Ba₂HFBr₂ (P4̄m2, tetragonal) by PET-MAD-S 1.6 (machine-learned potential) (remark: without LO-TO splitting) -> highest phonon wavenumber at q = 0 (without LO–TO splitting) 805 cm⁻¹